V₃GeN₂ in P6₃/mmc was studied in DFT-PBEsol, where its volume equals 10.4 Å³ per atom.
MoTiSe₂Te₂ in P3m1 (at a pressure of 1.5 GPa) was studied in r²SCAN+rVV10, where its volume equals 23.1 Å³ per atom.
NbTiN in P4/nmm was studied in r²SCAN+rVV10, where its volume equals 13.1 Å³ per atom.
Li₇Cu in Cmmm was studied in DFT-r2SCAN, where its volume equals 18.2 Å³ per atom.